Calculated properties

Mn substituting for Cu at the Σ5 (310)[001] symmetric tilt grain boundary in fcc Cu, one Mn atom per 0.20 nm² of boundary, pulled along its normal at 0 K with the lateral lattice held, 40-site bicrystal 3.6 Å across at its narrowest with boundaries 12 Å apart, strain counted from the clean bicrystal's length
functional: r²SCAN
maximally elongated Cu–Cu bond length, 0% strain: 2.35 Å
maximum void radius under 0% tensile strain, atomic radii not subtracted: 2.0 Å